Simulation summary

vacuum-separated HfO2 (111) slab containing 6 cation planes and constructed from the non-centrosymmetric orthorhombic structure (space group Pca2_1), polar axis c, with 1 × (OH⁻ added on the positive face and H⁺ added on the negative face), doped with 1 La for Hf and 1 interstitial H per 45 Å² cell, dopants in the outermost cation layer at the polarization's negative face; r²SCAN+rVV10 (remark: not checked against measurements); average change in bond vectors upon doping, cation layer 1 counted from the polarization-positive face: 0.00 Å; average change in bond vectors upon doping, cation layer 2 counted from the polarization-positive face: 0.00 Å; average change in bond vectors upon doping, cation layer 3 counted from the polarization-positive face: 0.01 Å; average change in bond vectors upon doping, cation layer 4 counted from the polarization-positive face: 0.02 Å; average change in bond vectors upon doping, cation layer 5 counted from the polarization-positive face: 0.06 Å; average change in bond vectors upon doping, cation layer 6 counted from the polarization-positive face: 0.27 Å
substrate-free Hf0.5Zr0.5O2 film 6 cation layers thick, cut parallel to the (001) plane of the monoclinic P21/c crystal, Hf and Zr in alternate planes, 2×1 cell, bare, doped with 1 Ge for Hf per 53 Å² cell, dopants in the middle layers; r²SCAN+rVV10 (remark: not checked against measurements); mean bond-vector displacement upon doping in cation plane 1, counted from the undoped film's higher-vacuum-level face: 0.10 Å; mean bond-vector displacement upon doping in cation plane 2, counted from the undoped film's higher-vacuum-level face: 0.15 Å; mean bond-vector displacement upon doping in cation plane 3, counted from the undoped film's higher-vacuum-level face: 0.20 Å; mean bond-vector displacement upon doping in cation plane 4, counted from the undoped film's higher-vacuum-level face: 0.07 Å; mean bond-vector displacement upon doping in cation plane 5, counted from the undoped film's higher-vacuum-level face: 0.03 Å; mean bond-vector displacement upon doping in cation plane 6, counted from the undoped film's higher-vacuum-level face: 0.02 Å
c-CeO2(111) (fluorite, Fm-3m, free-standing slab, 6 cation layers), 1×2 cell, bare, doped with 1 Hf for Ce per 102 Å² cell, dopants in the outermost cation layer; r²SCAN+rVV10 (remark: not checked against measurements); average bond-vector distortion on doping, cation layer 1 counted from the dopant side: 0.09 Å; average bond-vector distortion on doping, cation layer 2 counted from the dopant side: 0.03 Å; average bond-vector distortion on doping, cation layer 3 counted from the dopant side: 0.01 Å; average bond-vector distortion on doping, cation layer 4 counted from the dopant side: 0.00 Å; average bond-vector distortion on doping, cation layer 5 counted from the dopant side: 0.00 Å; average bond-vector distortion on doping, cation layer 6 counted from the dopant side: 0.00 Å
a free-standing (001) film of 6 cation layers cut from monoclinic (P21/c) Hf0.5Zr0.5O2, Hf and Zr in alternate planes, 2×1 cell, bare, doped with 2 Dy for Hf and 1 O vacancy per 53 Å² cell, dopants in the outermost cation layer at the face with the lower vacuum level before doping; r²SCAN+rVV10 (remark: not checked against measurements); mean bond-vector displacement upon doping in cation plane 1, counted from the undoped film's higher-vacuum-level face: 0.02 Å; mean bond-vector displacement upon doping in cation plane 2, counted from the undoped film's higher-vacuum-level face: 0.02 Å; mean bond-vector displacement upon doping in cation plane 3, counted from the undoped film's higher-vacuum-level face: 0.03 Å; mean bond-vector displacement upon doping in cation plane 4, counted from the undoped film's higher-vacuum-level face: 0.07 Å; mean bond-vector displacement upon doping in cation plane 5, counted from the undoped film's higher-vacuum-level face: 0.18 Å; mean bond-vector displacement upon doping in cation plane 6, counted from the undoped film's higher-vacuum-level face: 0.67 Å